First-principles data

formula & symmetry & case & method & remark & result \\
\hline
HfCoGa2 & Cmcm & +1% (100) biaxial strain & vdW-DF & - & density of electronic states g(E) within roughly 0.2 eV on either side of the Fermi level 0.439 states/eV per atom \\
TmAuGe & P63mc & - & HSE06 & doubtful: the average over energy may be far from the value at the Fermi level itself, and can even change the other way & density of electronic states g(E) within roughly 0.2 eV on either side of the Fermi level 0.928 states/eV per atom; degree of spin polarisation around EF -85.96 % \\
Cu4AlGa3Te8 & P1 & - & PET-OMAD-S+D3(BJ) (machine-learned potential) & without LO-TO splitting & highest optical phonon frequency at Γ 338 cm^-1 \\
Ni3O4 & Cmmm & +3% (001) biaxial strain & MS-PBEl & - & density of electronic states g(E) within roughly 0.2 eV on either side of the Fermi level 0.741 states/eV per atom \\
CsLiZnTe2 & I-4m2 & - & HSE06 & - & conduction-band effective mass 0.21 m₀ \\
silicon monoselenide & Fm-3m & - & BEEF-vdW & - & formation enthalpy 0.16 eV/atom \\
Y2Pd3ZnSi4 & P-4m2 & +2% (001) biaxial strain & OFR2 & - & density of electronic states g(E) within roughly 0.2 eV on either side of the Fermi level 0.295 states/eV per atom; total energy per atom referenced to zero strain 3.768 meV/atom; direction-averaged in-plane stress σip (positive for tension) 2.272 GPa \\
Cu2InAlO4 & P2/m & -1% (100) biaxial strain & PBEsol+U & doubtful & directionally averaged hole effective mass (harmonic mean) 1.287 m₀ \\
Na5AgAs2S8 & Pm & uniaxial strain ∥ [010]: +0.75% & r²SCAN & doubtful & conduction-band effective mass 0.45 m₀ \\
CdZn3S3Se & P3m1 & - & WC & - & Debye temperature from elastic wave velocities 266.2 K \\
Ir4Rh4Zn4Al3Ge & P-42m & - & HSE06 & - & density of electronic states g(E) within roughly 0.4 eV on either side of the Fermi level 0.188 states/eV per atom \\
CuCo2Sn2 & Pmma & - & optB88-vdW & - & magnetic moment 0.10 μB per atom \\